DFT results

Q: What does hybrid DFT (HSE06) give for SnGe2Si (Cmcm)?
A: The calculated band gap is 0.31 eV.

Q: What does DFT (r2SCAN) give for TcAl (Pm-3m) (no spin)?
A: The ΔEf is -0.28 eV/atom.

Task: estimate the DFT (r2SCAN) result for AlBiTi₅ (I4/mmm, no. 139).
Answer: shear modulus G 39 GPa and Young's modulus E 104 GPa

Q: What does DFT (r2SCAN) give for Hg₅K₉Te₅Tl (I-4, no. 82)?
A: The shear modulus G is 10 GPa and the Young's modulus E is 24 GPa.

Task: estimate the DFT (r2SCAN) result for Ba2Sb2O7 (Imma).
Answer: magnetic moment per atom 0.00 μ_B/atom

Q: What does DFT (r2SCAN) give for Ca3Hf5C5O3 (P4/nmm)?
A: The ΔEf is -1.85 eV/atom.

Q: What does DFT (r2SCAN) give for As₂H₇Si₂ (P-1, no. 2)?
A: The ρ_calc is 1.96 g/cm^3, the energy above the convex hull of competing phases is 52 meV per atom and the cohesive energy of the solid is 2.85 eV/atom.

Task: estimate the DFT (r2SCAN) result for B₂NbTi (Cmcm, no. 63).
Answer: ρ_calc 5.91 g/cm^3, energy above the convex hull of competing phases 129 meV per atom, cohesive energy of the solid 6.63 eV/atom and DOS at EF 0.37 per eV per atom